{"formula": "metal–ligand bond scission in the adsorbed Mo(acac)3 precursor giving surface-bound Mo(acac)2 and acac species on Mo(110)", "case": "acac: acetylacetonate", "xc": "rev-vdW-DF2", "remark": "the barrier may be too low, as DFT didn't follow the whole path; an earlier saddle may be higher", "Mo–C distance in the transition state, breaking bond [angstrom]": 3.53, "absolute value of the transition-state imaginary frequency, frozen slab [cm^-1]": 62, "transition-state net Bader charge of the adsorbate [e]": -3.63, "ZPE correction to the forward barrier [eV]": -0.03}